{"compound": "Hf(HN(CH3)2)(N(CH3)2)2Cp(NH) adsorbed on Hf/N-terminated HfN(100)", "method": "rev-vdW-DF2", "remark": "some starts fell apart, so it may be short-lived", "Hf–C bond length in the adsorbate [angstrom]": 2.64, "maximum C–C bond distance in the adsorbate [angstrom]": 1.44}